DFT results

When Heusler Cu$_{2}$MnSn is calculated with r²SCAN+DMFT at 600 K with a fixed double counting, the resistivity change with the assumed scattering rate scaled by 0.1 is 5 %, the DMFT-calculated S²/ρ in the PM phase at 600 K is 0.6 μW/(cm K²) and the paramagnetic-state electron thermal conductivity at 600 K from dynamical mean-field theory is 10.5 W m⁻¹ K⁻¹. We ran r²SCAN+DMFT at 600 K with a fixed double counting on θ-Fe$_{4}$Al$_{13}$ [C2/m, monoclinic] and found that its resistivity change with the assumed scattering rate scaled by 0.1 is 77 %. We ran r²SCAN+DMFT at 600 K with a fixed double counting on cubic TiFeCoSi [F$\bar{4}$3m, cubic] and found that its resistivity change with the assumed scattering rate scaled by 0.1 is 35 % and its paramagnetic-state electron thermal conductivity at 600 K from dynamical mean-field theory is 7.0 W m⁻¹ K⁻¹. We ran r²SCAN+DMFT at 600 K with a fixed double counting on B2 MnNi [Pm-3m] and found that its resistivity change with the assumed scattering rate scaled by 0.1 is 18 % and its DMFT-calculated κ$_{el}$ at 600 K is 12.49 W m⁻¹ K⁻¹. We ran r²SCAN+DMFT at 600 K with a fixed double counting on C36 ZrFe$_{2}$ [P6$_{3}$/mmc, hexagonal] and found that its resistivity change with the assumed scattering rate scaled by 0.1 is 11 % and its paramagnetic-state electron thermal conductivity at 600 K from dynamical mean-field theory is 12.5 W m⁻¹ K⁻¹. We ran r²SCAN+DMFT at 600 K with a fixed double counting on Mn4Fe2Ga3 [P-3m1] and found that its resistivity change with the assumed scattering rate scaled by 0.1 is 1 %, its DMFT-calculated S²/ρ in the PM phase at 600 K is 0.0 μW/(cm K²) and its paramagnetic-state electron thermal conductivity at 600 K from dynamical mean-field theory is 7.7 W m⁻¹ K⁻¹. We ran r²SCAN+DMFT at 600 K with a fixed double counting on cubic Fe$_{13}$Si$_{3}$ [Pm$\bar{3}$m, cubic] and found that its resistivity change with the assumed scattering rate scaled by 0.1 is 3 %, its DMFT-calculated S²/ρ in the PM phase at 600 K is 1.6 μW/(cm K²) and its paramagnetic-state electron thermal conductivity at 600 K from dynamical mean-field theory is 9.5 W m⁻¹ K⁻¹. We ran r²SCAN+DMFT at 600 K with J = 0.6 eV and a fixed double counting on Fe2Co3Al [P-3m1] (j: 0.6, double counting: fixed, bands: r2scan, kelvin: 600) and found that its resistivity change with the assumed scattering rate scaled by 0.1 is 10 %, its DMFT-calculated S²/ρ in the PM phase at 600 K is 1.3 μW/(cm K²) and its paramagnetic-state electron thermal conductivity at 600 K from dynamical mean-field theory is 11.4 W m⁻¹ K⁻¹. We ran r²SCAN+DMFT at 600 K with a fixed double counting on Dy2Fe15Co2C [C2/m] and found that its resistivity change with the assumed scattering rate scaled by 0.1 is 6 % and its paramagnetic-state electron thermal conductivity at 600 K from dynamical mean-field theory is 14.0 W m⁻¹ K⁻¹. When rhombohedral Tm$_{2}$Fe$_{17}$C$_{3}$ [R$\bar{3}$m, rhombohedral] is calculated with r²SCAN+DMFT at 600 K with a fixed double counting, the resistivity change with the assumed scattering rate scaled by 0.1 is 6 %, the DMFT-calculated S²/ρ in the PM phase at 600 K is 0.0 μW/(cm K²) and the paramagnetic-state electron thermal conductivity at 600 K from dynamical mean-field theory is 13.3 W m⁻¹ K⁻¹. When Ti5VFe4 [P4/mmm] is calculated with r²SCAN+DMFT at 600 K with a fixed double counting, the resistivity change with the assumed scattering rate scaled by 0.1 is 84 %. We ran r²SCAN+DMFT at 600 K with a fixed double counting on hexagonal SmMn$_{6}$Sn$_{6}$ [P6/mmm, hexagonal] and found that its resistivity change with the assumed scattering rate scaled by 0.1 is 1 %, its DMFT-calculated S²/ρ in the PM phase at 600 K is 0.0 μW/(cm K²) and its paramagnetic-state electron thermal conductivity at 600 K from dynamical mean-field theory is 6.9 W m⁻¹ K⁻¹. We ran r²SCAN+DMFT at 600 K with J = 0.3 eV and a fixed double counting on L12 FeNi$_{3}$ (j: 0.3, double counting: fixed, bands: r2scan, kelvin: 600) and found that its resistivity change with the assumed scattering rate scaled by 0.1 is 51 %. We ran r²SCAN+DMFT at 1200 K with a fixed double counting on Co20Al3B6 [Fm-3m] (double counting: fixed, bands: r2scan, kelvin: 1200) and found that its resistivity change with the assumed scattering rate scaled by 0.1 is 26 % and its paramagnetic-state electron thermal conductivity at 1200 K from dynamical mean-field theory is 25.0 W m⁻¹ K⁻¹. We ran r²SCAN+DMFT at 600 K on monoclinic MgIrO$_{4}$ [P2/c, monoclinic] (double counting: following, bands: r2scan, kelvin: 600) and found that its resistivity change with the assumed scattering rate scaled by 0.1 is 55 %. We ran r²SCAN+DMFT at 600 K with a fixed double counting on tetragonal GdFe$_{2}$Si$_{2}$ [I4/mmm, tetragonal] and found that its resistivity change with the assumed scattering rate scaled by 0.1 is 29 % and its paramagnetic-state electron thermal conductivity at 600 K from dynamical mean-field theory is 13.2 W m⁻¹ K⁻¹.